crystal & method & Cu solution energy [eV] & migration barrier of copper [eV] & γ$_{GB}$ [J/m2] \\
\hline
4-nm TiN containing (Zr, Cl) co-doped Σ5(210) grain boundaries & DFT (PBE) & 1.38 & 1.12 & -0.012 \\
1-nm TiN containing (Al, S) co-doped Σ5(210) grain boundaries & DFT (PBE) & 0.955 & 0.895 & -0.677 \\
4-nm TiN containing (Hf, Cl) co-doped Σ5(210) grain boundaries & DFT (PBE) & 1.34 & 1.22 & 0.024 \\